[RhCl(CO)₂]2 + O₂ + H₂ thermal ALD of Rh on an Rh(111) substrate, reactants dosed in the order listed, doses: 10 Pa for 2 s then 100 Pa for 10 s then 100 Pa for 10 s, with 5 s purges; a mean-field microkinetic model on r²SCAN+rVV10//rev-vdW-DF2 (worse than guessing on published processes) (remark: this model missed its lab check; the model has no sink for the precursor's carbon, so any that stays limits growth; the slab's lower magnetic state isn't used; unlimited, CVD-like growth from an endless supply of gas); net Rh growth per cycle (400 °C): 23 atoms/nm²
Al₃Ru₂ (I4/mmm, No. 139), bound N–vacancy pair, with the vacancy on the Ru site,; r²SCAN+rVV10 on rescaled r²SCAN geometries (remark: not checked against measurements); log10 of the vacancies per host atom needed to trap half of the N (100 °C): -15.5; log10 of the vacancies per host atom needed to trap half of the N (400 °C): -8.8; log10 of the vacancies per host atom needed to trap half of the N (800 °C): -5.7
gas-phase reaction Ir(Me-amd)(cod) + NH3 → Ir(NH2)(cod) + HMe-amd, Me-amd: N,N'-dimethylacetamidinato, cod: 1,5-cyclooctadiene; transition-state theory on ωB97M-V//PBE0-D3(BJ) (remark: not checked against measurements; the saddle lies below the separated products; a species has a lower, rearranged form; the reactants first form a complex; the barrier from the reactants' complex may be much higher); log10 of the rate per molecule in s⁻¹ under 100 Pa of the co-reactant (200 °C): -7.9; log10 of the rate per molecule in s⁻¹ under 100 Pa of the co-reactant (300 °C): -4.8; log10 of the rate per molecule in s⁻¹ under 100 Pa of the co-reactant (400 °C): -2.7
tetragonal (P42/nmc) Hf₀.₅Zr₀.₅O₂:Al with Al at a cation-site fraction of 12.5% and compensating V_O at an O-site fraction of 3.12%, on a (111) polar-phase template at -2% epitaxial strain, in its own energetically favored orientation, one Hf₁₄Zr₁₄Al₄O₆₂ quasirandom configuration; r²SCAN+rVV10 (remark: the tetragonal cell is distorted, and is tetragonal only on average); effective coordination number of O: 3.1; mean bond length of O: 2.078 Å
NH₃* dissociation to NH₂* and H* on the Ru(0001) surface at a Cp precoverage of 1.3 nm⁻², cell cross-section 1.59 nm^2; harmonic transition-state theory on r²SCAN+rVV10//rev-vdW-DF2 (remark: the same calculation in rev-vdW-DF2 missed its lab check on clean surfaces' barriers; any barrier to entering the layer is left out); log10 of the reaction probability per collision from the gas (300 °C, if the layer doesn't block it): -2.4
solid Hf(C5H5)2(CH3Se)2 (CH3Se has SMILES C[Se-]), molecular crystal, space group P41212, 4 formula units per primitive cell; rev-vdW-DF2; mean Hf-Se bond length: 2.621 Å; mean Hf-C bond length: 2.490 Å; shortest intermolecular Se-H contact: 2.82 Å; shortest intermolecular C-H contact: 2.78 Å; shortest intermolecular C-C contact: 3.46 Å
gas-phase electron-impact dissociative ionization e + InHBr₂ → InHBr⁺ + Br + 2e; ωB97M-V//ωB97X-D3(BJ) (remark: not checked against measurements); thermochemical threshold energy at 0 K: 10.59 eV
non-crystalline In-Zn oxide of metal composition In:Zn = 1:3, Zn atom (neighbours O at 1.96, 1.96 and 2.08 Å; H at 1.67 Å; nearest metal Zn at 2.76 Å; 1.67 Å from the defect) at an O vacancy holding two H (charge +2; as one H on metal and a hydroxyl; the missing O was bonded to 1 In and 3 Zn; nearest metals Zn at 2.0 Å, Zn at 2.3 Å, Zn at 2.4 Å, In at 2.4 Å and Zn at 3.2 Å); r²SCAN ΔSCF (remark: not checked against measurements; a learned potential made the glass; without the cell's charged background, about 0.2 eV higher per unit of positive charge); core-level Zn 2p binding-energy shift (relative to its element's mean in the defect-free film): 0.46 eV
Al substituting for Co at the Σ3 (112)[1-10] symmetric tilt grain boundary in fluorite CoSi2, 0.96 solute atoms per nm²; r²SCAN + Landauer transport (remark: this method missed its lab check on pure metals' clean boundaries; may not be converged); specific resistance added to the clean boundary's: -0.21 fΩ m²; specific resistance: 1.50 fΩ m²; mean electron reflection probability: 54.9 %; Landauer conductance per area: 0.3656 ×10¹⁵ S/m²
Ru₄LaP₁₂ (Im3̄, No. 204), geometry optimized at the r²SCAN level; r²SCAN with spin–orbit coupling; ballistic conductance per area (across the (001) plane): 0.139 ×10¹⁵ S/m²; ballistic conductance per area (across the (110) plane): 0.149 ×10¹⁵ S/m²; ballistic conductance per area (across the (111) plane): 0.154 ×10¹⁵ S/m²
amorphous In-Ga-Zn oxide (In:Ga:Zn = 1:2:1), In atom (bonded to 6 O; 3.93 Å from the defect) at interstitial H (charge -1; as H on metal; nearest metals Ga at 1.6 Å, Ga at 2.4 Å, Ga at 2.7 Å, Ga at 2.8 Å and Zn at 3.4 Å); r²SCAN (remark: not checked against measurements; a learned potential made the glass; usually not the lowest form at this charge; without the cell's charged background, about 0.2 eV higher per unit of positive charge; with the core hole its sign may differ); initial-state In 1s binding-energy shift (relative to its element's mean in the defect-free film): 0.12 eV; initial-state In 1s binding-energy shift (relative to the same atom without the defect): -0.12 eV
the reaction PF2* → PF* + F* on Ir(111); harmonic transition-state theory on optB88-vdW//rev-vdW-DF2 (remark: the same calculation in rev-vdW-DF2 missed its lab check on barriers); log10 of the forward rate constant in s⁻¹ (200 °C): 2.5; log10 of the forward rate constant in s⁻¹ (300 °C): 4.3; log10 of the forward rate constant in s⁻¹ (400 °C): 5.6; log10 of the backward rate constant in s⁻¹ (300 °C, per site at unit coverages): 9.1
gas-phase reaction BiBr3 + H2O → BiBr2(OH) + HBr; ωB97M-V (remark: not checked against measurements; the saddle lies below the separated products; the barrier from the reactants' complex may be much higher); activation enthalpy at 298 K (one step, from separated reactants): 54.6 kJ/mol; Gibbs energy of activation at 298 K and 1 bar (one step, from separated reactants): 96 kJ/mol; Gibbs energy of activation at 500 K and 1 bar (one step, from separated reactants): 125 kJ/mol; Gibbs energy of activation at 700 K and 1 bar (one step, from separated reactants): 153 kJ/mol; activation entropy at 298 K and 1 bar (one step, from separated reactants): -137 J/(mol K)
gaseous ZnEtCl; PBE0-D3(BJ); Zn-C distance (centre to ligand): 1.925 Å; Zn-Cl distance (centre to ligand): 2.094 Å; intrinsic atomic orbital charge on the central Zn: 1.21 e; Bader charge on the central Zn: 0.91 e
S in place of one Si atom 1.9 Å below the Si-terminated PtSi(011) surface, axes b < a < c; rev-vdW-DF2 (remark: this method missed its lab check on pure metals; metastable, as a structure with a displaced host atom lies over 1 eV lower); substitution energy (S taken from gaseous H2S minus H2, Si returned to solid Si): 1.49 eV; segregation energy (from the like site 5.1 Å deep, negative if this site is favored): -0.27 eV
a free-standing (011) film of 8 cation layers cut from monoclinic (P21/c) Hf0.5Zr0.5O2, Hf and Zr in alternate planes, with 2 H2O taken up on each face per 38 Å² cell; r²SCAN+rVV10 (remark: not checked against measurements; sensitive to the arrangement of H); mean bond length of O bound to 3 cations (at the face with the lower vacuum level): 2.09 Å; mean Bader charge of O bound to 3 cations (at the face with the lower vacuum level): -1.31 e; mean bond length of OH bound to 1 cation (at the face with the lower vacuum level): 1.99 Å; mean Bader charge of OH bound to 1 cation (at the face with the lower vacuum level): -0.67 e; mean bond length of OH bound to 2 cations (at the face with the lower vacuum level): 2.13 Å; mean Bader charge of OH bound to 2 cations (at the face with the lower vacuum level): -0.67 e